GGA-PBEsol gives LiMgAuIn (space group F-43m) (wavelength: 633, thickness: 10) a least plasma energy over polarisations of 7.12 eV, a ratio of the second-greatest to the greatest of the three principal plasma energies of 1, a width of the clear window above the lowest plasmon of 0.00 eV, a reflectance at 633 nm of 25 %, a plasmonic quality −ε1/ε2 at 633 nm of 0.00 and a lightness L* of 73. GGA-PBE gives MgPt4Al4 (space group R-3m) (wavelength: 633, thickness: 10) a least plasma energy over polarisations of 4.75 eV, a reflectance at 633 nm of 66 %, a plasmonic quality −ε1/ε2 at 633 nm of 0.86, a lightness L* of 79, a redness a* of 4 and a yellowness b* of 11. GGA-PBEsol predicts that Pd3HgCd2 (space group P4/mmm) (wavelength: 800, thickness: 10) has a least plasma energy over polarisations of 6.08 eV, a reflectance at 800 nm of 68 %, a plasmonic quality −ε1/ε2 at 800 nm of 0.81, a lightness L* of 78, a redness a* of 0.00 and a yellowness b* of 4. GGA-PBEsol gives Ca2HgN (space group P-3m1) (wavelength: 1550, thickness: 10) a least plasma energy over polarisations of 2.19 eV, a ratio of the second-greatest to the greatest of the three principal plasma energies of 1, a width of the clear window above the lowest plasmon of 0.00 eV, a reflectance at 1550 nm of 66 %, a plasmonic quality −ε1/ε2 at 1550 nm of 3.49 and a lightness L* of 62. GGA-PBEsol predicts that Sr2CaCd2 (space group I4/mmm, #139) (wavelength: 633, thickness: 10) has a least plasma energy over polarisations of 3.37 eV, a ratio of the second-greatest to the greatest of the three principal plasma energies of 1, a reflectance at 633 nm of 65 %, a plasmonic quality −ε1/ε2 at 633 nm of 1.15, a lightness L* of 78 and a redness a* of 11. GGA-PBEsol predicts that SrPd2In2 (space group P4/nmm, #129) (wavelength: 633, thickness: 10) has a least plasma energy over polarisations of 3.60 eV, a reflectance at 633 nm of 74 %, a plasmonic quality −ε1/ε2 at 633 nm of 1.35, a lightness L* of 86, a redness a* of -2 and a yellowness b* of 20. r²SCAN+rVV10 gives Na2Sr2N (space group P-3m1, #164) (wavelength: 633, thickness: 10) a least plasma energy over polarisations of 1.06 eV, a width of the clear window above the lowest plasmon of 0.00 eV, a reflectance at 633 nm of 55 %, a plasmonic quality −ε1/ε2 at 633 nm of 1.19, a lightness L* of 75 and a redness a* of 2. r²SCAN+rVV10 predicts that Lu2SnC MAX phase (wavelength: 633, thickness: 10) has a least plasma energy over polarisations of 1.47 eV, a reflectance at 633 nm of 57 %, a plasmonic quality −ε1/ε2 at 633 nm of 0.28, a lightness L* of 78, a redness a* of 1 and a yellowness b* of 5. GGA-PBEsol predicts that C54 NbSi2 (wavelength: 1550, thickness: 10) has a least plasma energy over polarisations of 3.55 eV, a reflectance at 1550 nm of 44 %, a plasmonic quality −ε1/ε2 at 1550 nm of 0.00, a lightness L* of 78, a redness a* of -1 and a yellowness b* of 2. GGA-PBEsol gives Au4Sn5 (space group R3m, #160) (wavelength: 633, thickness: 10) a least plasma energy over polarisations of 6.16 eV, a ratio of the second-greatest to the greatest of the three principal plasma energies of 1, a reflectance at 633 nm of 81 %, a plasmonic quality −ε1/ε2 at 633 nm of 1.29, a lightness L* of 92 and a redness a* of -1. r²SCAN predicts that RbBaBiBr2 (space group P4/nmm) has a least plasma energy over polarisations of 0.01 eV, a share of sunlight that a flat surface absorbs of 51 %, a plasmonic quality −ε1/ε2 at 1064 nm of 6.24, a reflectance at 1064 nm of 69 % and a contrast of the reflectance between polarisations at 1064 nm of 74 points. GGA-PBEsol predicts that SrCu2Zn (space group R-3m) (wavelength: 633, thickness: 10) has a least plasma energy over polarisations of 3.93 eV, a reflectance at 633 nm of 72 %, a plasmonic quality −ε1/ε2 at 633 nm of 1.84, a lightness L* of 84, a redness a* of 5 and a yellowness b* of 7. r²SCAN+rVV10 gives Cs2PdAu (space group P-3m1, #164) a least plasma energy over polarisations of 0.58 eV, a share of sunlight that a flat surface absorbs of 65 %, a plasmonic quality −ε1/ε2 at 1064 nm of 0.00, a reflectance at 1064 nm of 38 %, a transmittance of daylight through a film 10 nm thick of 69 % and a contrast of the reflectance between polarisations at 1064 nm of 45 points. r²SCAN+rVV10 gives Li4AgI (space group R-3m, #166) a least plasma energy over polarisations of 0.70 eV, a share of sunlight that a flat surface absorbs of 37 %, a plasmonic quality −ε1/ε2 at 1550 nm of 1.43, a reflectance at 1550 nm of 75 % and a contrast of the reflectance between polarisations at 1550 nm of 45 points. r²SCAN predicts that LiMg2Sb (space group Fm-3m, #225) has a least plasma energy over polarisations of 6.21 eV, a share of sunlight that a flat surface absorbs of 22 %, a plasmonic quality −ε1/ε2 at 250 nm of 1.75, a reflectance at 250 nm of 70 %, a transmittance of daylight through a film 10 nm thick of 36 % and a contrast of the reflectance between polarisations at 250 nm of 0 points. GGA-PBEsol predicts that LuIr2B2 (space group I4/mmm, #139) (wavelength: 633, thickness: 10) has a least plasma energy over polarisations of 4.81 eV, a ratio of the second-greatest to the greatest of the three principal plasma energies of 0.72, a reflectance at 633 nm of 42 %, a plasmonic quality −ε1/ε2 at 633 nm of 0.00, a lightness L* of 72 and a redness a* of 1. r²SCAN predicts that Li3MgPd2Ge2 (space group R-3m) has a least plasma energy over polarisations of 4.86 eV, a share of sunlight that a flat surface absorbs of 38 %, a plasmonic quality −ε1/ε2 at 633 nm of 1.14, a reflectance at 633 nm of 59 %, a transmittance of daylight through a film 10 nm thick of 64 % and a contrast of the reflectance between polarisations at 633 nm of 29 points. r²SCAN predicts that MgTaN2 (space group I4_1/amd, #141) has a least plasma energy over polarisations of 2.88 eV, a share of sunlight that a flat surface absorbs of 42 %, a transmittance of daylight through a film 200 nm thick of 4 % and a ratio of the second-greatest to the greatest of the three principal plasma energies of 1. r²SCAN+rVV10 predicts that NaTlI (space group Cmcm, #63) has a least plasma energy over polarisations of 0.02 eV, a share of sunlight that a flat surface absorbs of 49 %, a plasmonic quality −ε1/ε2 at 633 nm of 0.00, a reflectance at 633 nm of 44 %, a contrast of the reflectance between polarisations at 633 nm of 28 points and a transmittance of daylight through a film 10 nm thick of 73 %. GGA-PBEsol predicts that MgPdIn (space group F-43m, #216) (wavelength: 633, thickness: 10) has a least plasma energy over polarisations of 7.57 eV, a ratio of the second-greatest to the greatest of the three principal plasma energies of 1, a reflectance at 633 nm of 89 %, a plasmonic quality −ε1/ε2 at 633 nm of 3.85, a lightness L* of 94 and a redness a* of -8. r²SCAN+rVV10 gives Tl2Te2Br (space group Amm2, #38) a least plasma energy over polarisations of 0.07 eV, a share of sunlight that a flat surface absorbs of 43 %, a plasmonic quality −ε1/ε2 at 633 nm of 0.70, a reflectance at 633 nm of 65 % and a contrast of the reflectance between polarisations at 633 nm of 61 points. r²SCAN predicts that CaOsB (space group P4/nmm, #129) (wavelength: 1000, thickness: 10) has a least plasma energy over polarisations of 2.11 eV, a ratio of the second-greatest to the greatest of the three principal plasma energies of 1, a reflectance at 1000 nm of 68 %, a plasmonic quality −ε1/ε2 at 1000 nm of 1.37, a lightness L* of 51 and a redness a* of 3. r²SCAN gives BaZn (space group Pm-3m) a least plasma energy over polarisations of 4.95 eV, a share of sunlight that a flat surface absorbs of 35 %, a plasmonic quality −ε1/ε2 at 555 nm of 0.51, a reflectance at 555 nm of 59 %, a transmittance of daylight through a film 10 nm thick of 32 % and a contrast of the reflectance between polarisations at 555 nm of 0 points. GGA-PBEsol predicts that SrAu2Zn3 (space group P6/mmm, #191) (wavelength: 633, thickness: 10) has a least plasma energy over polarisations of 5.60 eV, a reflectance at 633 nm of 70 %, a plasmonic quality −ε1/ε2 at 633 nm of 1.01, a lightness L* of 87, a redness a* of -1 and a yellowness b* of 8.